Simulation summary

TaSi3C4 (space group P3m1, #156) was studied in GFN1-xTB (tight binding), where its lowest optical phonon at the zone centre (negative if imaginary) equals 79.53 cm⁻¹. Within GFN1-xTB (tight binding), white tin (elemental tin) ((001) biaxial strain, ε = -2%) is found to have an energy relative to the unstrained cell of 15.21 meV/atom and a mean in-plane stress, positive in tension of -5.901 GPa.